{"compound": "α-cristobalite SiO2(101) slab terminated by 2.4 Me3SiO and 2.4 OH groups per nm² of surface", "system": "C atom (in a molecule with no bond to the surface; bonded to H, C and N; 0.5 Å above the adsorbate-free surface's top heavy atom) of intact adsorbed imidazole, adsorbed at a surface density of 0.61 × 10¹⁴ per cm²", "method": "r2SCAN ΔSCF on r2SCAN+rVV10 geometries", "remark": "its lab check passed, but had no case like this; one of several forms of this termination", "EB(C 1s) (adsorbate-free surface E_vac = 0, calibrated to one experimental line) [eV]": 290.75}